When HfV₂O₇ (hafnium vanadium oxide) in R3̄ is calculated with r²SCAN+U+rVV10, the incompressibility is 18 GPa. We ran PBEsol on NaCl-type DyAs (remark: 4f moments left out) and found that its magnetization M is 0.00 Bohr magnetons per atom. We ran PBEsol on intermetallic MgPt in P4/mmm and found that its magnetization M is 0.00 Bohr magnetons per atom. When the (001) surface of TaNb₂Te (tantalum niobium telluride) in P4/nmm is calculated with r²SCAN+rVV10, the work function is 3.94 eV. We ran r²SCAN on the (100) surface of Pt₃Si₂ (platinum silicide) in P2₁/m and found that its work function is 5.22 eV. When GeSbSe in C2/m is calculated with r²SCAN+rVV10, the lattice thermal conductivity along the a axis at room temperature from the Boltzmann transport equation with r2SCAN is 1.23 W m-1 K-1, the κ_ph(300 K) parallel to b from the Peierls–Boltzmann equation at the r²SCAN level is 5.80 W m-1 K-1, the c-axis phonon thermal conductivity κ_ph at room temperature (Boltzmann transport equation, r²SCAN meta-GGA) is 2.49 W m-1 K-1, the κ-weighted median phonon MFP (r2SCAN, BTE, 300 K) is 25.3 nm, the κ_L (avg., isotopically pure, 300 K, r2SCAN-BTE) is 3.24 W m-1 K-1 and the four-phonon scattering fraction for heat-carrying modes at room temperature from the Boltzmann transport equation with r2SCAN is 19.3 %. When CaTiCl6 in R-3 is calculated with r²SCAN+rVV10, the ΔH_f is -2.20 eV atom⁻¹. We ran r²SCAN+rVV10 on CaSnN₂ (calcium tin nitride) in Pca2₁ and found that its magnetization M is 0.00 Bohr magnetons per atom. When TiV₆O₁₇ (titanium vanadium oxide) in C2/m is calculated with r²SCAN+D4, the volume is 12.9 Å³ per atom. When InGa2P3 in Imm2 is calculated with HSE06, the computed minimum vertical gap between the valence and conduction bands is 2.17 eV. We ran r²SCAN+rVV10 on the (21-30) surface of Nd3ScBi5 in P63/mcm and found that its specific surface energy is 0.82 J/m². When the (213̄0) surface of SnTe (tin telluride) in P6₃mc is calculated with r²SCAN+rVV10, the specific surface energy is 0.41 J/m². When Sc2CSb in R-3m is calculated with r²SCAN, the computed VBM–CBM gap is 0.00 eV. When CuWMoO₇ (copper tungsten molybdenum oxide) in C2 is calculated with r²SCAN, the incompressibility is 93 GPa. We ran r²SCAN, quasi-harmonic to first order on CrNiAl2 in P4/mmm and found that its α_V/3 at room temperature (r2SCAN) is 12.2 10⁻⁶/K, its r²SCAN mean coefficient of linear thermal expansion (CLTE) between 300 and 1000 K is 13.2 10⁻⁶/K, its thermodynamic Gruneisen parameter γ_th at room temperature from the r2SCAN meta-GGA is 1.57 and its r2SCAN thermal pressure coefficient at room temperature is 4.40 MPa/K. When the (110) surface of CaPb4Se5 in I4/m is calculated with r²SCAN+rVV10, the specific surface energy is 0.46 J/m². When Co1 Ge1 O6 Tb2 in R3̄ is calculated with r²SCAN+rVV10, the ρ is 8.22 g/cm3 and the signed distance to the hull of all other phases (positive above) is 56 meV/atom. We ran r²SCAN on Zn₂BiSb₃ (zinc bismuth antimonide) in P2₁/c and found that its elastic shear modulus is 22 GPa and its E-modulus is 55 GPa. We ran r²SCAN+D4 on the (010) surface of SiS in Cmc21 and found that its ionization potential is 5.10 eV. When Tl₂Mg₂O₅ (thallium magnesium oxide) in P6₃/mmc is calculated with HSE06, the computed minimum vertical gap between the valence and conduction bands is 1.51 eV. We ran r²SCAN on B2 O12 W3 in P3̄ and found that its volume is 12.7 Å³ per atom. We ran r²SCAN on CaPd₃O₆ (calcium palladium oxide) in Cmmm (temperature: 300) and found that its lattice thermal conductivity along the most conductive direction at room temperature (BTE, r2SCAN) is 44.35 W m-1 K-1, its κ_L (avg., isotopically pure, 300 K, r2SCAN-BTE) is 42.43 W m-1 K-1, its four-phonon scattering fraction for heat-carrying modes at room temperature from the Boltzmann transport equation with r2SCAN is 4.9 %, its κ-weighted median phonon MFP (r2SCAN, BTE, 300 K) is 156.0 nm, its lattice thermal conductivity along the a axis at room temperature from the Boltzmann transport equation with r2SCAN is 41.97 W m-1 K-1 and its κ_ph(300 K) parallel to b from the Peierls–Boltzmann equation at the r²SCAN level is 35.06 W m-1 K-1. When CaCuPt₂O₆ (calcium copper platinum oxide) in Cmmm is calculated with r²SCAN, the computed VBM–CBM gap is 0.63 eV. We ran r²SCAN on As2 Ni3 Se1 in P6₃/mmc and found that its elastic shear modulus is 47 GPa and its E-modulus is 128 GPa.